Calculated properties

Calculations on BaSrCaFeO5 (Imm2) (under 4 GPa) with DFT (PBEsol) yield a longest Ba–neighbour distance in the first coordination sphere of 2.856 Å and a volume change of -3.067 %. With r2SCAN meta-GGA, we obtain for Ba3Mg2As4 (C2/m) (under 4.5 GPa) a longest Ba–neighbour distance in the first coordination sphere of 3.542 Å and a volume change of -8.407 %. With r2SCAN meta-GGA, we obtain for BaO3 (Aea2) a longest Ba–neighbour distance in the first coordination sphere of 2.991 Å. With r2SCAN meta-GGA, we obtain for Ba3MoO6 (C2/m) (+1% biaxial strain in the (010) plane) a longest Ba–neighbour distance in the first coordination sphere of 2.787 Å and a strain perpendicular to the (010) plane of -0.959 %.